Q: What does PBEsol give for TbTiGe (I4/mmm)?
A: The current weighted mean free path at 300 K is 2.7 nm and the currents spin polarisation towards the majority is 39 %.

Task: estimate the PBEsol result for GdZrSb (I4/mmm).
Answer: current weighted mean free path at 300 K 4.7 nm and currents spin polarisation towards the majority 26 %